When interstitial H in 2H-WSe2 (P63/mmc) is calculated with r2SCAN+rVV10, the nearest-neighbor H-W distance (charge state 0) is 1.88 Å and the nearest-neighbor H-W distance (charge state -1) is 1.81 Å.
We ran r2SCAN on hydrogen on the oxygen site in WO3 (#14) (4e Wyckoff site, 2 W neighbours, mean distance 1.91 Å) and found that its nearest-neighbor H-W distance (charge state +1) is 1.90 Å and its displacement of H from the lattice site in charge state +1 is 0.13 Å.